Calculated properties

## the gas-phase dissociative electron attachment e⁻ + VBr3 → VBr2⁻ + Br
PBE0-D3(BJ)//ωB97X-D3(BJ) results
remark: not checked against measurements
minimum energy thermochemically required for the reaction at 0 K: 1.04 eV

## the gas-phase dissociative electron attachment e⁻ + SnMe3(dmp) → SnMe2(dmp)⁻ (rearranged) + CH3, dmp: 3-dimethylaminopropyl
r²SCAN-D4//ωB97X-D3(BJ) results
remark: not checked against measurements
minimum energy thermochemically required for the reaction at 0 K: 1.12 eV

## gas-phase dissociative ionization e⁻ + GaBr3(thf) → GaBr3 + THF⁺ + 2 e⁻, thf: tetrahydrofuran
B2GP-PLYP-D3(BJ)//ωB97X-D3(BJ) results
remark: not checked against measurements
minimum energy thermochemically required for the reaction at 0 K: 10.55 eV

## the gas-phase dissociative electron attachment e⁻ + ZrEtCl3 → ZrEtCl2⁻ (rearranged) + Cl
ωB97M-V//ωB97X-D3(BJ) results
remark: not checked against measurements; a ground state's spin is unsure
minimum energy thermochemically required for the reaction at 0 K: 4.06 eV

## gas-phase dissociative ionization e⁻ + (SiMeCl2)2 → CH3SiCl2SiCl2⁺ + CH3 + 2 e⁻, parent molecule: 1,1,2,2-tetrachloro-1,2-dimethyldisilane
CCSD(T)//ωB97X-D3(BJ) results
remark: not checked against measurements
minimum energy thermochemically required for the reaction at 0 K: 11.13 eV

## gas-phase dissociative ionization e⁻ + GaCl3(NHMe2) → GaCl3 + HNMe2⁺ + 2 e⁻
ωB97M-V//ωB97X-D3(BJ) results
remark: not checked against measurements
minimum energy thermochemically required for the reaction at 0 K: 9.80 eV

## dissociative ionization of gaseous SiOFBr into SiOF + Br⁺ + 2 e⁻ by electron impact
CCSD(T)//ωB97X-D3(BJ) results
remark: not checked against measurements
minimum energy thermochemically required for the reaction at 0 K: 15.33 eV

## gas-phase DEA reaction MoOS + e⁻ → MoS + O⁻
CCSD(T)//ωB97X-D3(BJ) results
remark: not checked against measurements; some of this molecule's thresholds have a large triples correction
minimum energy thermochemically required for the reaction at 0 K: 5.02 eV

## gas-phase DEA reaction CoH2Cl + e⁻ → CoHCl + H⁻
PBE0-D3(BJ)//ωB97X-D3(BJ) results
remark: not checked against measurements; a ground state's spin is unsure; a species has a lower, rearranged form
minimum energy thermochemically required for the reaction at 0 K: -0.13 eV

## gas-phase dissociative electron attachment e⁻ + Hf(OMe)4(NHMe2) → Hf(OMe)4⁻ + HNMe2
ωB97M-V//ωB97X-D3(BJ) results
remark: not checked against measurements
minimum energy thermochemically required for the reaction at 0 K: 1.56 eV

## reaction PO2I(g) + e⁻ → POI⁻(g) + O(g)
B2GP-PLYP-D3(BJ)//ωB97X-D3(BJ) results
remark: not checked against measurements
minimum energy thermochemically required for the reaction at 0 K: 3.23 eV

## SbF2⁺ formation from gas-phase SbF2Br (e⁻ + SbF2Br → SbF2⁺ + Br + 2e⁻)
CCSD(T)//ωB97X-D3(BJ) results
remark: not checked against measurements
minimum energy thermochemically required for the reaction at 0 K: 11.60 eV